MnH(CO)⁺ + CO + 2e⁻ channel in electron ionization of gas-phase MnH(CO)$_2$
functional: ωB97M-V//ωB97X-D3(BJ)
remark: not checked against measurements; a ground state's spin is unsure
0 K thermochemical threshold energy: 7.34 eV

bare (0001)-oriented Co, band of the rock of CH3 bonded to C (mixed with the C-C stretch of CH3 bonded to C; one mode per cell) at the reacting site after the step EtSH → SEt* + H* (EtSH dissociates at a bond to H), supercell cross-section 0.8 nm²
functional: PBEsol
remark: such values missed their lab check in r2SCAN+rVV10; the product may have lower forms
vibrational frequency in the harmonic approximation: 936 1/cm

cubic BN, O-for-N substitution (O$_{\mathrm{N}}$), charge state +1, free-carrier scattering neglected
functional: r2SCAN + T-matrix and Boltzmann transport
remark: this method missed its lab check on dopants that give free carriers; the defect's scattering is probably a little low
κ$_{lat}$(300 K) at a defect concentration of 1×10¹⁷ cm⁻³: 814 W m⁻¹ K⁻¹
lattice thermal conductivity κ$_L$ (300 K, 1e18 defects/cm³): 811 W m⁻¹ K⁻¹
lattice thermal conductivity at 300 K for a defect concentration of 1 × 10¹⁹ cm⁻³: 786 W m⁻¹ K⁻¹
lattice heat conductivity for 1 × 10²⁰ defects per cubic centimetre at 300 K: 639 W m⁻¹ K⁻¹
300 K lattice thermal conductivity at a defect density of 1E21 cm-3: 370 W m⁻¹ K⁻¹

YNi2Ge2 (space group I4/mmm)
functional: RPBE + Boltzmann transport
remark: the same calculation in r2SCAN missed its lab check
electron mean free path λ along a at 295 K, from the ρλ product and the phonon-limited resistivity: 3.96 nm
phonon-limited electron mean free path at 295 K along the c axis, calculated as ρλ divided by the phonon-limited resistivity: 5.60 nm
λ$_e$ along a (current-weighted, T = 295 K): 5.15 nm
current-weighted electron mean free path along the c axis at 295 K: 6.32 nm

trigonal TiBr$_2$ (space group P$\bar{3}$m1)
functional: optB88-vdW//rev-vdW-DF2
remark: not checked against measurements; has imaginary modes; open d shells are described poorly without a U
formation energy per atom (from solid Ti and Br₂ gas): -1.4 eV per atom

amorphous oxide with a metal composition of In:Ga:Zn = 1:3:6, O atom (neighbours Zn at 1.82 Å (which has 4 O), Zn at 1.89 Å (4 O), Zn at 1.91 Å (4 O); 2.63 Å from the defect) at an O vacancy (charge +2; the missing O was bonded to 1 Ga and 2 Zn; nearest metals Zn at 1.9 Å, Ga at 2.4 Å, Zn at 2.5 Å, Ga at 2.8 Å and Zn at 3.6 Å)
functional: LAK on r2SCAN geometries
remark: such values missed their lab check; a learned potential made the glass
nuclear quadrupole coupling constant C_Q of ¹⁷O: 4.39 MHz
EFG asymmetry parameter η: 0.13

cubic Mo (space group Im$\bar{3}$m), Mo-site Hf at the energy barrier top for 1/2[11$\bar{1}$] shear on (112)
functional: r2SCAN
remark: not checked against measurements
segregation energy at the site closest to the fault plane (negative = bound): -0.203 eV

Ti–F bond scission of TiF* to Ti* + F* over the Al termination of Al$_3$Ti(110)
functional: harmonic transition-state theory on rev-vdW-DF2
remark: this method missed its lab check on barriers
log10 of the rate constant of the forward reaction in s⁻¹ at 200 °C: 1.2
log10 of the rate constant of the forward reaction in s⁻¹ at 300 °C: 3.1
log10 of the rate constant of the forward reaction in s⁻¹ at 400 °C: 4.5
log10 k$_b$ (s⁻¹ per site, unit coverages) at 300 °C: 11.1

ζ-Nb$_2$O$_5$, interstitial Mo (Mo$_{\mathrm{i}}$)
functional: r2SCAN
remark: this charge state isn't settled
Mo–O nearest-neighbour bond length for charge +3: 1.99 Å
Mo–O nearest-neighbour bond length for charge +2: 1.94 Å

amorphous Ga-Zn oxide (Ga:Zn = 5:1), Ga atom (neighbours O at 1.85, 1.87, 1.91 and 1.94 Å; nearest metal Ga at 2.66 Å; 2.3 Å from the defect) at an O vacancy holding one H (charge 0; as H on metal; the missing O was bonded to 2 Ga and 2 Zn; nearest metals Zn at 1.8 Å, Ga at 1.9 Å, Zn at 2.2 Å, Ga at 2.3 Å and Ga at 3.2 Å)
functional: HSE06 on r2SCAN geometries
remark: not checked against measurements; a learned potential made the glass; this method's Ga and In couplings were 30 to 70% too small in two measured radicals; the isotropic part lacks core polarization; this form is never the stable one in HSE06
⁶⁹Ga isotropic hyperfine coupling constant: 439 MHz
smallest-magnitude principal value of the ⁶⁹Ga hyperfine tensor: 392 MHz
intermediate-magnitude principal value of the ⁶⁹Ga hyperfine tensor: 398 MHz
principal value of A(⁶⁹Ga) with the largest magnitude: 527 MHz

an isolated pair of neutral Mg and Si atoms, lowest electronic state found, relative to the separate atoms
functional: scalar-relativistic r2SCAN
remark: not checked against measurements
E$_{int}$ at R = 0.35 Å: 1110.6 eV
E$_{int}$ at R = 0.4 Å: 811.2 eV
E$_{int}$ at R = 0.45 Å: 619.4 eV
E$_{int}$ at R = 0.5 Å: 490.3 eV
E$_{int}$ at R = 0.6 Å: 288.4 eV
E$_{int}$ at R = 0.7 Å: 169.0 eV

5-layer stack of WSe2 in AbA BcB CbC BaB AcA stacking, atomic planes listed from the bottom, A/B/C for anions and a/b/c for cations
functional: HSE06 on r2SCAN+rVV10 geometries
remark: not checked against measurements
VBM at Γ relative to the vacuum level above: -5.311 eV
layer 1 character of the valence-band maximum (bottom layer = 1): 2 %
layer 2 character of the valence-band maximum (bottom layer = 1): 14 %
layer 3 character of the valence-band maximum (bottom layer = 1): 32 %
layer 4 character of the valence-band maximum (bottom layer = 1): 39 %
layer 5 character of the valence-band maximum (bottom layer = 1): 13 %

inward diffusion of H at the Si-terminated NiSi2(111) surface, the most weakly bound atom of an adsorbed layer of 9.8 H atoms/nm² (5 per cell), with the others left on the surface, from its most stable site up to 2.58 Å deep to that 2.58 to 5.16 Å deep, no tunneling
functional: RPBE + harmonic transition-state theory on rescaled rev-vdW-DF2 geometries and vibrations
remark: not checked against measurements
common logarithm of the first-order rate constant (s⁻¹) at 200 °C: 8.1
common logarithm of the first-order rate constant (s⁻¹) at 300 °C: 9.0
common logarithm of the first-order rate constant (s⁻¹) at 400 °C: 9.6

deprotonation of [Pd(NH$_3$)$_2$(H$_2$O)$_2$]²⁺ in water to give [Pd(NH$_3$)$_2$(OH)(H$_2$O)]⁺ and H⁺
functional: PBE0-D3(BJ)/SMD//B3LYP-D4 with no outer waters and a literature proton hydration energy
remark: the same calculation in ωB97M-V/SMD missed its lab check; the method's mean absolute error on like measurements is 4.1 log units
pKa (25 °C): 5.0

slab model of the antipolar orthorhombic Pbca HfO$_2$ (211) surface (free-standing, 5 cation layers), indices referred to a 10.0 × 5.2 × 5.0 Å cell, in-plane lattice parameters optimized, as-cut areas used, clean surfaces
functional: r2SCAN+rVV10
remark: not checked against measurements
specific surface energy (mean of both faces): 1.6 J m⁻²
excess energy over the monoclinic bulk crystal (space group P21/c): 467.8 meV per cation
bulk energy difference ΔE, parent phase minus monoclinic (P21/c) phase: 24.0 meV per cation
vacuum-level difference ΔE$_{vac}$ between the two sides (absolute value): 0.00 eV

H-terminated Si(001)-(2×1), reaction SiCl2(g) + H* → SiHCl2* (insertion in a surface bond) at a surface Ge atom next to Si, periodic surface cell, 2.36 nm²
functional: transition-state theory on HSE06-D3(BJ)//r2SCAN+rVV10
remark: not checked against measurements
log rate (base 10, s⁻¹ per free site) with the gas at 1 Torr as the initial state, at 400 °C: 2.1
log rate (base 10, s⁻¹ per free site) with the gas at 1 Torr as the initial state, at 600 °C: 2.1
log rate (base 10, s⁻¹ per free site) with the gas at 1 Torr as the initial state, at 800 °C: 2.1
log rate (base 10, s⁻¹ per free site) with the gas at 1 Torr as the initial state, at 1000 °C: 2.1
log10[k(400 °C)/s⁻¹], starting from the adsorbed state: 8.1
log10[k(600 °C)/s⁻¹], starting from the adsorbed state: 9.2